First-principles data

At the r2SCAN+rVV10 level, cubic Pm3TlN (Pm-3m) shows a mean atomic volume of 24.3 Å³/atom.
According to r2SCAN+rVV10, orthorhombic AgAu2BiO (Imma) has a mean atomic volume of 21.1 Å³/atom.
According to r2SCAN+rVV10, monoclinic MgAg4Bi2 (C2/m) has a mean atomic volume of 22.6 Å³/atom.
At the r2SCAN meta-GGA level, BaSnMoO6 (P-1) shows a mean atomic volume of 14.8 Å³/atom.
According to r2SCAN meta-GGA, Li2Fe3ScTe6 (P-31m) has a mean atomic volume of 23.6 Å³/atom.
At the r2SCAN+rVV10 level, triclinic CoGaSn2Sb3 (P1) shows a mean atomic volume of 26.6 Å³/atom.
At the r2SCAN+U level, orthorhombic BeMo2O4 (Ima2) shows a mean atomic volume of 10.2 Å³/atom.
At the r2SCAN meta-GGA level, Cs3NaAu4 (I-43m) shows a mean atomic volume of 36.9 Å³/atom.
According to r2SCAN meta-GGA, GaRhF6 (R32) has a mean atomic volume of 11.6 Å³/atom.
At the r2SCAN meta-GGA level, triclinic Ag3Cu4O8 (P-1) shows a mean atomic volume of 12.2 Å³/atom.
According to r2SCAN+rVV10, orthorhombic SrVO3F (Pnma) has a mean atomic volume of 13.2 Å³/atom.
At the r2SCAN+rVV10 level, monoclinic Cu2Hg2SiSe5 (C2) shows a mean atomic volume of 23.4 Å³/atom.